Calculated properties

| Formula | Symmetry | Case | Functional | Remark | all-valley density-of-states mass m_DOS at room temperature [m_0] | Effective DOS N_eff (T = 300 K) [×10¹⁹ per cm³] | Calculated Seebeck coefficient S at room temperature and 1 × 10¹⁸ cm⁻³ [uV/K] | Modeled maximum power factor at room temperature [μW/(cm K²)] | ε_inf | Static dielectric constant ε0 |
|---|---|---|---|---|---|---|---|---|---|---|
| zirconium silicate | I4₁/amd | electron carriers | PBEsol on HSE06 bands | - | 10 | 81 | -710 | 11 | 3.70 | 12.5 |
| chalcopyrite-type CuPN₂ | - | electron carriers | PBEsol on HSE06 bands + SOC | - | 0.39 | 0.62 | -320 | 18 | 5.70 | 10.1 |
| o-hafnium oxide | Pca2₁ | hole transport | PBEsol on HSE06 bands + SOC | - | 2.5 | 10 | 570 | 3.9 | 4.40 | 23.4 |
| BeO | P42/mnm | electrons | PBEsol on HSE06 bands | - | 0.58 | 1.1 | -380 | 23 | 2.80 | 6.8 |
| ordered Ga₀.₂₅Al₀.₇₅Sb | P-43m | hole transport | PBEsol on HSE06 bands + SOC | - | 0.56 | 1.0 | 370 | 26 | 11.4 | 12.7 |
| ceria (CeO₂) | Fm-3m | electron carriers | PBEsol on HSE06 bands + SOC | At their thermal speed the carriers would travel less than 0.5 nm between collisions, so transport in bands, which the calculation assumes, doesn't hold | 17 | 170 | -820 | 21 | 5.90 | 28.2 |
| ZB indium phosphide | - | electron carriers | PBEsol on HSE06 bands | - | 0.088 | 0.066 | -150 | 15 | 9.40 | 12.3 |
| lime (calcium oxide) | - | electron carriers | PBEsol on HSE06 bands | - | 1.3 | 3.6 | -480 | 15 | 3.40 | 16.5 |
| hexagonal Li2O2 | P63/mmc | electrons | PBEsol on HSE06 bands | - | 1.3 | 3.9 | -470 | 3.6 | 2.70 | 8.6 |
| Ga7AlP8 | F-43m | electrons | PBEsol on HSE06 bands + SOC | - | 1.4 | 4.2 | -470 | 40 | 9.10 | 11.1 |
| wurtzite cadmium selenide | P6₃mc | hole transport | PBEsol on HSE06 bands + SOC | - | 0.95 | 2.3 | 490 | 12 | 6.30 | 9.7 |
| ordered Cd₀.₇₅Zn₀.₂₅Te | P-43m | hole transport | PBEsol on HSE06 bands + SOC | - | 0.83 | 1.9 | 450 | 14 | 7.20 | 10.1 |
| rutile MgF2 | P42/mnm | electrons | PBEsol on HSE06 bands | - | 0.53 | 0.98 | -360 | 2.1 | 1.90 | 5.3 |
| spinel magnesium cobaltite | - | electron carriers | PBEsol on HSE06 bands | - | 3.0 | 13 | -580 | 47 | 5.30 | 8.4 |
| wurtzite ZnSe | P63mc | electrons | PBEsol on HSE06 bands | - | 0.14 | 0.13 | -210 | 5.4 | 6.10 | 9.1 |
| layered lithium niobite | - | electron carriers | PBEsol on HSE06 bands + SOC | - | 2.7 | 11 | -580 | 5.1 | 7.50 | 14.0 |
| stibnite Sb2S3 | Pnma | electrons | PBEsol on HSE06 bands + SOC | - | 1.3 | 3.7 | -490 | 5.9 | 10.9 | 66.3 |
| MgS | F-43m | electrons | PBEsol on HSE06 bands | - | 0.27 | 0.35 | -280 | 3.4 | 3.70 | 6.3 |
| cristobalite-like germanium diselenide | I-42d | electron carriers | PBEsol on HSE06 bands + SOC | - | 1.1 | 2.7 | -470 | 5.6 | 6.80 | 10.7 |